Simulation summary

- rhombohedral indium aluminum nitride (In4Al3N7) [R3m, No. 160], keeping the Sc4Al3N7 lattice: r2SCAN meta-GGA calculated band gap 2.4 eV
- trigonal Cd5 S5 Te1 Zn1 [P3m1, No. 156]: M08-HX calculated band gap 2.8 eV
- orthorhombic Ba2CdBi2 intermetallic [Cmc21, No. 36]: HSE06 hybrid DFT calculated band gap 0.5 eV
- monoclinic Al3 In2 P2 Sb3 [Cm, No. 8], keeping the Al3In2As2Sb3 lattice: r2SCAN meta-GGA calculated band gap 1.0 eV